Within r2SCAN, orthorhombic TaAl (Cmmm) is found to have a lowest zone-centre optic mode frequency (negative when imaginary) of 191.5 cm^-1. Within r2SCAN, trigonal GaBPAs (P3m1) (-1.6% biaxial strain in the (0001) plane) is found to have a V/N of 16.4 Å³ per atom. tetragonal Mg2GaVP4 (I-4) (-1% biaxial strain in the (100) plane) was studied in r2SCAN, where its V/N equals 21.9 Å³ per atom. Within PBE, orthorhombic InGa2As3 (Imm2) (+3% uniaxial strain along [001]) is found to have a lowest zone-centre optic mode frequency (negative when imaginary) of 58.49 cm^-1. Within PBE, monoclinic ordered BaSi1.5Ge0.5 (C2) is found to have a DOS within ~0.4 eV of E_F of 0.339 states/eV per atom. pyrite-type ZnSe2 (Pa-3) (-3% uniaxial strain along [110]) was studied in HSE06@PBE, where its theoretical band gap equals 1.46 eV. trigonal ordered Ge0.875Si0.125 (P3m1) (+2% biaxial strain in the (0001) plane) was studied in PBEsol (remark: without LO-TO splitting), where its highest-frequency Γ mode without LO–TO splitting equals 384 cm^-1. Within PBE+D3(BJ), monoclinic ordered W0.5Mo0.5Se2 (Pm) is found to have an average nearest-neighbor distance at the 3-coordinate Se site of 2.563 Å.